[PBEsol (partly with r2SCAN force constants) + T-matrix and Boltzmann transport] 3C-SiC (space group F-43m), Mg on C's site, neutral, Mg relaxed off the site, like an interstitial beside a vacancy, 1e20 defects/cm³, 300 K, relaxation-time approximation (remark: the same calculation in r2SCAN missed its lab check; may not be converged in the phonon mesh; from a small supercell, whose images affect the defect strongly): upper cutoff frequency for 50% of the cumulative phonon thermal conductivity = 1.8 THz, MFP below which phonons contribute 50% of the lattice thermal conductivity = 2700 nm